Computed values

compound, symmetry, case, functional, remark, result
surface reaction CH3CH(CH3)OH_ads → CH3CH(CH3)O_ads + H_ads on single-crystal Ir(111), -, -, RPBE//rev-vdW-DF2, -, activation barrier from the adsorbed reactant 0.90 eV; energy of the transition state relative to the gas-phase reactant 0.93 eV
reaction AlH(OH)2(g) + e⁻ → Al(OH)2⁺(g) + H(g) + 2e⁻, -, -, CCSD(T)//ωB97X-D3(BJ), not checked against measurements; a structure keeps a stray imaginary mode, thermochemical threshold energy at 0 K 10.92 eV
B-Nb2O5, "C2/c, monoclinic", "point defect C_i, growth conditions chosen to minimise the dopant's formation energy, C chemical potential 0 eV referenced to the element", r2SCAN with HSE06 band edges + a polaron self-interaction correction, a lower state may be missing; not checked against measurements, formation energy with Fermi level at valence band top (charge +3) -6.38 eV
Al(iPr-amd)Cl adsorbed on Al/Ni-terminated NiAl(110), -, "iPr-amd: N,N'-diisopropylacetamidinate", rev-vdW-DF2, this method missed its lab check, "formation energy (against Al(s), CH4(g), NH3(g), HCl(g) and H2(g)) 2.85 eV"
aurostibite (AuSb2), -, r2SCAN-optimized geometry, PBEsol + Boltzmann transport with a constant mean free path, the same calculation in r2SCAN missed its lab check, apparent carrier density from the size of the mean Hall coefficient at 295 K 5.86 ×10²² cm⁻³; Hall mobility at 295 K per nm of mean free path 0.649 cm²/(V s)
elementary step cyclo[C(CH2CH3)CH2CH2CH2CH]* → cyclo[C(CH2CH3)CH2CH2CHCH]* + H* on the Al/Ir-terminated IrAl(110) surface, -, -, harmonic transition-state theory on RPBE//rev-vdW-DF2, -, "log10 of the backward rate constant in s⁻¹ (300 °C, per site at unit coverages) 5.5; log10 of the reaction probability per collision from the gas (300 °C) -13.1"
near-interface O vacancy in a-SiO2/β-Ga2O3(010), -, "0.8 Å into the β-Ga2O3 from interface 1, total charge +1, reaction: H in the O vacancy → the vacancy + H on a nearby anion", HISS, one path at one site in one model; may include a change elsewhere in the stack; not checked against measurements, forward barrier 1.99 eV
CHClI + Cl⁺ + 2e⁻ channel in the electron ionization of gas-phase CHCl2I, -, -, PBE0-D3(BJ)//ωB97X-D3(BJ), -, thermochemical threshold energy at 0 K 16.04 eV
"Si(100)-(2×1) with two H per dimer, one on each dimer atom", -, "reaction Si-H* + MoCl5 → Si-MoCl4* + HCl at a full inhibitor layer of butylphosphonic acid (bound by BuPO3H2 + H* → PC4H10O3* + H2; 5.1 per nm²), less one molecule per cell,, supercell area of 1.18 nm²", rev-vdW-DF2//r2SCAN+rVV10, not checked against measurements, reaction energy (from the separated reactants to the adsorbed products) 2.42 eV
"gallium zinc oxide (amorphous, 1 Ga per 1 Zn)", -, "O atom (bonded to 3 Ga; 2.33 Å from the defect) at interstitial H (charge +1; as a hydroxyl; nearest metals Ga at 2.4 Å, Ga at 2.4 Å, Ga at 2.9 Å, Ga at 3.1 Å and Ga at 3.7 Å)", r2SCAN, such values missed their lab check; a learned potential made the glass, quadrupole coupling C_Q of ¹⁷O 4.96 MHz; field-gradient asymmetry η 0.47
the reaction CH3N(CH)CH* → CH3NCH* + CH* on Ni(111), -, -, RPBE//rev-vdW-DF2, -, activation barrier from the adsorbed reactant 0.68 eV
gas-phase ion-pair formation e⁻ + SnH3(NHMe) → SnH2(NHMe)⁺ + H⁻ + e⁻, -, -, PBE0-D3(BJ)//ωB97X-D3(BJ), not checked against measurements, thermochemical threshold energy at 0 K 9.07 eV
"(In, Nb) co-doped monoclinic HfO2 (P21/c) with 3.12% In and 3.12% Nb on the cation sites", -, "stress-free, Hf30InNbO64 SQS supercell, one configuration", r2SCAN, -, mean static permittivity (at fixed strain) 18.1; lowest principal static permittivity (at fixed strain) 14.8; middle principal static permittivity (at fixed strain) 18.8; highest principal static permittivity (at fixed strain) 20.6
SrMg2 Laves phase, -, r2SCAN-optimized geometry, r2SCAN+SOC + Boltzmann transport with a constant mean free path, not checked against measurements, "transverse orbital magnetoresistance Δρ/ρ (averaged over three axes, with field times mean free path at 100 T nm) 6.0 %; transverse orbital magnetoresistance Δρ/ρ (averaged over three axes, with field times mean free path at 1000 T nm) 120 %; longitudinal orbital magnetoresistance Δρ/ρ (averaged over three axes, with field times mean free path at 100 T nm) 2.3 %; longitudinal orbital magnetoresistance Δρ/ρ (averaged over three axes, with field times mean free path at 1000 T nm) 24 %"
monoclinic HfO2, "P2_1/c, monoclinic", "V_Hf-W_Hf pair, charge state -2", r2SCAN, "such values missed their lab check, which had only other elements", "initial-state Hf 4f binding-energy shift from the perfect crystal (one atom 3.6 Å from the defect's centre) -0.73 eV; initial-state Hf 4f binding-energy shift from the perfect crystal (one atom 4.3 Å from the defect's centre, the lower in value of 2 sorts there) -0.72 eV; initial-state Hf 4f binding-energy shift from the perfect crystal (one atom 4.3 Å from the defect's centre, the higher in value of 2 sorts there) -0.54 eV; initial-state Hf 4f binding-energy shift from the perfect crystal (one atom 4.5 Å from the defect's centre) -0.46 eV"
"bare CoSi2(111), ending in a Si-Co-Si trilayer", -, "N atom (bonded to 2 C and Hf) of intact adsorbed Hf(NMe2)4, coverage 0.91 per nm²", r2SCAN ΔSCF on r2SCAN+rVV10 geometries, not checked against measurements; the hole is probably overscreened in this small cell, "core-level N 1s binding-energy shift (relative to N bonded to 2 C and Hf in gaseous Hf(NMe2)4, after adding the adsorbate-free surface's work function) 0.49 eV; final-state (screening) part of the N 1s shift (relative to N bonded to 2 C and Hf in gaseous Hf(NMe2)4, after adding the adsorbate-free surface's work function) -1.64 eV"
non-crystalline InGaZnO4, -, "H atom (of a hydroxyl; nearest O at 0.975 and 2.06 Å; its O has Ga at 1.92 Å (which has 4 O), In at 2.22 Å (6 O)) at interstitial H (charge -1; as a hydroxyl; nearest metals Ga at 2.4 Å, Zn at 2.7 Å, In at 2.7 Å, Ga at 2.9 Å and Ga at 3.0 Å)", LAK on r2SCAN geometries, "such values missed their lab check, which had only other elements; a learned potential made the glass; metals trap two of the electrons, and in HSE06 such forms are almost never as stable as charge +1; includes a lasting rearrangement of the glass", quadrupole coupling C_Q of ²H 0.267 MHz; field-gradient asymmetry η 0.08
α-quartz SiO2, "P3_221, trigonal", "Sn_Si-C_O pair, charge -1, spin 1/2, about C1 symmetry, nucleus: Sn with 3 O at 1.96 Å and 1 C at 2.02 Å, part of the defect, 2.02 Å from the atom with the most spin", HSE06, the isotropic part lacks core polarization, principal ¹¹⁹Sn hyperfine value (smallest in size) 619 MHz; principal ¹¹⁹Sn hyperfine value (middle in size) 712 MHz; principal ¹¹⁹Sn hyperfine value (largest in size) 727 MHz
"indium gallium oxide (amorphous, 1 In per 2 Ga)", -, "O atom (neighbours Ga at 1.98 Å (which has 5 O), In at 2.19 Å (5 O), Ga at 2.20 Å (6 O), In at 2.32 Å (4 O); 2.22 Å from the defect) at an O vacancy (charge +1; the missing O was bonded to 2 In and 1 Ga; nearest metals Ga at 1.9 Å, In at 2.1 Å, In at 2.4 Å, Ga at 3.0 Å and Ga at 3.4 Å)", r2SCAN, a learned potential made the glass; this form is never the stable one in HSE06, net s spin on the atom (in its PAW sphere) 0.006 electrons; net p spin on the atom (in its PAW sphere) 0.057 electrons
the gas-phase insertion SnCl4 + SiF2 → Sn(SiClF2)Cl3, -, -, ωB97X-D3(BJ), -, Hirshfeld charge on the Sn in the product 0.45 e; Hirshfeld charge on the Si in the product 0.43 e
Y3Cu4Sn4, "Immm, orthorhombic", "r²SCAN geometry, a < b < c setting", HSE06 + Boltzmann transport with a constant relaxation time, the same calculation in r2SCAN missed its lab check on Hall coefficients for a constant mean free path; so anisotropic that a polycrystal's value can lie far from the mean, ordinary weak-field Hall coefficient at 295 K (negative if electron-like) (field along a) 5.73 ×10⁻¹⁰ m³/C; ordinary weak-field Hall coefficient at 295 K (negative if electron-like) (field along b) 2.50 ×10⁻¹⁰ m³/C; ordinary weak-field Hall coefficient at 295 K (negative if electron-like) (field along c) 12.9 ×10⁻¹⁰ m³/C; ordinary weak-field Hall coefficient at 295 K (negative if electron-like) (averaged over directions) 7.05 ×10⁻¹⁰ m³/C
"thermal ALD of NiSi2 on Si-terminated NiSi2(111) from NiCp(NO), then SiHCl3, then H2", -, "doses: 10 Pa for 2 s then 100 Pa for 10 s then 100 Pa for 10 s, with 5 s purges", a mean-field microkinetic model on optB88-vdW//rev-vdW-DF2 (worse than guessing on published processes), "this model missed its lab check; growth from the precursor alone may be false; the model has no sink for the precursor's carbon, so any that stays limits growth; some by-products' volatility is assumed; saturation is unsure, as dense layers rebuild the surface; no growth of NiSi2, with solid Si3N4 favoured; that may be false, as this functional puts deposition too far uphill; not yet steady", net Ni growth per cycle (200 °C) 0.0076 atoms/nm²; net Si growth per cycle (200 °C) 0.00 atoms/nm²
sinoite (Si2N2O), -, "point defect O_N, charge 0, spin 1/2, about C1 symmetry, nucleus: O with 2 Si at 1.62 to 1.63 Å, 1.62 Å from the atom with the most spin", HSE06, this charge is never the stable one, net p spin on the atom (in its PAW sphere) 0.063 electrons
a shorted capacitor of tetragonal (P4mm) PbTiO3 (001) between V(001) electrodes, -, "16 cation planes thick, ending in TiO2 below and PbO above, bcc V strained to fit the film, abrupt single-domain model, polarized away from the top interface", r2SCAN+rVV10, "not checked against measurements; the electrode is strained by up to 7.9%; carriers spilled into the film in r2SCAN+rVV10, so barriers and fields reflect a pinned band edge, not the interface", out-of-plane zero-field polarization of the structure in the film's middle 85.9 μC/cm²